Within PBEsol ΔSCF on r2SCAN+rVV10 geometries, a surface Hf atom (bonded to 7 O and H; 2.0 Å below the adsorbate-free surface's top heavy atom) beside intact adsorbed SiH3(NMe2) on hydroxylated m-HfO₂(1̄11) slab with 2.3 singly coordinated and 2.3 bridge-bonded OH groups per nm² of surface (adsorbed at a surface density of 0.76 × 10¹⁴ per cm²) (remark: its lab check passed, but had no case like this; its calibration, in a metal, may not carry over; less sure for a transition metal in a compound) is found to have a core-level Hf 4f7/2 binding energy (from the vacuum level of the adsorbate-free surface, calibrated to one measured line) of 21.06 eV.